Computed values

Formula & System & Theory & Remark & Net spin on the atom (in its Voronoi cell) [electrons] \\
\hline
monoclinic HfO$_2$ & Mg-C pair (Mg$_{Hf}$–C$_{O}$), charge 0, spin 1, on the O site with 3 Hf at a mean 2.08 Å, about C1 symmetry, nucleus: Hf with 6 O at 2.03 to 2.28 Å and 1 C at 2.47 Å, 2.47 Å from the atom with the most spin & PBEsol on HSE06 geometries & the ground state is unsure & 0.092 \\